Compound  Symmetry  Case  Functional  Result
PtRuBaO6  P312  -  MACE-MPA-0 (machine-learned potential)  V/N 16 Å³ per atom
AlCu5Ni6(001) surface  Immm  t_film = 16.0 Å  r2SCAN meta-GGA  avg. NN distance rNN 2.450 Å; slab thickness d between the centres of the outermost atoms 14.35 Å; minimum interatomic distance 2.404 Å